Computed values

Co2Pd2Mn [I4mm] was studied in PBEsol (remark: without LO-TO splitting), where its highest phonon wavenumber at q = 0 (without LO–TO splitting) equals 264 cm-1.